tetragonal Ba$_2$SnBi$_5$ (space group I4mm) by HSE06 => E$_{form}$ -0.5 eV/atom